NiFe (P-6m2), +3% shear strain between [1-100] and [0001] | PBEsol | mean nearest-neighbour distance: 2.455 Å | shortest Fe–X distance (X in the first shell): 2.455 Å | longest Fe–X distance (X = first-shell neighbor): 2.525 Å
Cu₂CdSnO₄ (P4mm, tetragonal) | rev-vdW-DF2 | unit-cell parameter a: 3.838 Å | c: 7.638 Å | D_calc: 6.230 g/cm³ | mean nearest-neighbour distance: 2.027 Å
LiBiO₃ (C2/m, monoclinic) | MACE-MPA-0 (machine-learned potential) | energy difference ΔE with respect to the R3̄c phase: 12.46 meV/atom
PdPtNi2Si4 (Pm), +3% uniaxial strain along [010] | r2SCAN | volume per atom: 13.6 Å³/atom
BaTiO₂S (P4/mmm, tetragonal) | MACE-MPA-0 (machine-learned potential) (remark: without LO-TO splitting) | highest optical phonon frequency at Γ: 350 cm-1
ScFeRh (Imma, orthorhombic), (001) biaxial strain, ε = -1.5% | PBE | density of states within about 0.2 eV of the Fermi energy: 0.836 states/eV per atom | spin polarisation in the vicinity of the Fermi level: 4.64 % | maximum site-projected spin moment: 2.131 Bohr magnetons | elastic strain energy: 4.609 meV/atom | mean biaxial stress (tension positive): -3.134 GPa
Sr (Im-3m) | PBEsol | density of states within about 0.2 eV of the Fermi energy: 1.127 states/eV per atom
Pb₂SnTiO₆ (Pm, monoclinic) | WC | hole eff. mass (directional harmonic avg.): 0.590 m₀